{"formula": "SrMgO4", "sg": "C2", "xc": "WC", "effective mass of electrons [m_0]": 1.36}
{"formula": "C7H3F2N", "sg": "#11", "case": "at 2 GPa", "xc": "r²SCAN+D3(BJ)", "effective mass of electrons [m_0]": 2.09}
{"formula": "KScC2O6", "sg": "#148", "case": "on the lattice of KTlC2O6", "xc": "WC", "effective mass of electrons [m_0]": 1.46}
{"formula": "HgTl2PbBr4", "sg": "#12", "case": "-1.5% biaxial strain in the (100) plane", "xc": "GLLB-SC", "effective mass of electrons [m_0]": 0.37}
{"formula": "ordered Ga0.375Al0.625P0.125As0.875", "sg": "#6", "case": "+0.8% uniaxial strain along [001]", "xc": "DFT (PBEsol)", "effective mass of electrons [m_0]": 0.12}
{"formula": "Ba4Sb2S", "sg": "#139", "xc": "MN12-SX", "effective mass of electrons [m_0]": 0.38}
{"formula": "CaZn2O3", "sg": "P3m1", "case": "at 12 GPa", "xc": "DFT-LDA", "effective mass of electrons [m_0]": 0.25}
{"formula": "In2HfBr5I", "sg": "I4mm", "xc": "DFT-LDA", "effective mass of electrons [m_0]": 0.97}
{"formula": "RaPdCl6", "sg": "R-3m", "xc": "HSE06 hybrid DFT", "remark": "doubtful", "effective mass of electrons [m_0]": 0.56}
{"formula": "Ga2Al3BAs6", "sg": "#8", "case": "+1.2% biaxial strain in the (010) plane", "xc": "EV93", "effective mass of electrons [m_0]": 0.18}
{"formula": "CSe2", "sg": "#62", "xc": "rVV10", "effective mass of electrons [m_0]": 1.12}
{"formula": "MgSn5Se6", "sg": "C2/m", "xc": "optPBE-vdW", "remark": "doubtful: the gap is so narrow that the bands may be inverted", "effective mass of electrons [m_0]": 0.18}
{"formula": "C6H8N2O3", "sg": "#15", "case": "at 1.5 GPa", "xc": "r²SCAN+D3(BJ)", "remark": "doubtful", "effective mass of electrons [m_0]": 3.93}
{"formula": "Ga2S2Te", "sg": "#109", "case": "-3% biaxial strain in the (110) plane, other dimensions held", "xc": "EV93", "remark": "doubtful", "effective mass of electrons [m_0]": 0.44}
{"formula": "SrPdSb2O6", "sg": "#146", "xc": "rSCAN", "effective mass of electrons [m_0]": 1.14}
{"formula": "ordered AlAs0.75Sb0.25", "sg": "#160", "case": "+1% uniaxial strain along [0001]", "xc": "DFT (PBEsol)", "effective mass of electrons [m_0]": 0.32}
{"formula": "Ag2CdS2", "sg": "P21/c", "xc": "DFT (PBEsol)", "remark": "doubtful: the gap is so narrow that the bands may be inverted", "effective mass of electrons [m_0]": 0.07}
{"formula": "C28H10F8S4", "sg": "#14", "xc": "rVV10", "remark": "doubtful", "effective mass of electrons [m_0]": 3.40}
{"formula": "La2Hf2SiO9", "sg": "#12", "case": "on the lattice of La2Ti2SiO9", "xc": "DFT (PBEsol)", "effective mass of electrons [m_0]": 1.13}
{"formula": "MgSn2O3", "sg": "#12", "case": "-2% biaxial strain in the (001) plane", "xc": "HSE06+D3", "effective mass of electrons [m_0]": 0.64}
{"formula": "PdTeBr", "sg": "C2/m", "xc": "r²SCAN+rVV10", "effective mass of electrons [m_0]": 0.31}
{"formula": "CS2", "sg": "#136", "xc": "r²SCAN+D4", "remark": "doubtful", "effective mass of electrons [m_0]": 1.51}
{"formula": "C2H6S2", "sg": "#19", "case": "+3% shear strain between [100] and [010]", "xc": "HSE06+D3(BJ)", "effective mass of electrons [m_0]": 1.59}
{"formula": "CsMnBr3", "sg": "#221", "xc": "DFT (PBEsol)", "effective mass of electrons [m_0]": 0.77}